Calculated properties

1. interstitial O near the a-HfO<sub>2</sub>/a-SiO<sub>2</sub> interface, in amorphous HfO<sub>2</sub>, 2.1 Å from interface 2, coordinated by 1 Hf and 1 Si in charge state 0 and by 2 Hf and 1 Si in charge state -2: HISS (remark: one site in one model; the defect moves or rebonds away from this site; its depth differs with its charge; the same calculation in HSE06 missed its lab check) defect level (0/-2) above E<sub>V</sub> of a-HfO<sub>2</sub> 2.40 eV
2. interstitial H near the a-HfO<sub>2</sub>/a-Al<sub>2</sub>O<sub>3</sub> interface, 5.8 Å inside a-HfO<sub>2</sub> from interface 1, coordinated by 1 O (q = +1) or 3 Hf (q = -1): DFT-r2SCAN (remark: one site in one model; a metastable level in HSE06; the H stays a proton, with its electrons on the stack's own atoms; its depth differs with its charge; the same calculation in HSE06 missed its lab check) defect level (0/-1) above E<sub>V</sub> of a-HfO<sub>2</sub> 2.61 eV